DFT results

Nb<sub>4</sub>SiC<sub>2</sub> [Cmcm], (130) surface by BEEF-vdW, on RPBE's structures → adsorption energy of H by BEEF-vdW -1.05 eV
iron pyroborate [P-1] by HSE06 hybrid DFT → volume 10 Å³ per atom